Task: estimate the DFT-PBEsol result for monoclinic ordered Ta0.25Nb0.75P [C2/m].
Answer: volume 15.9 Å³/atom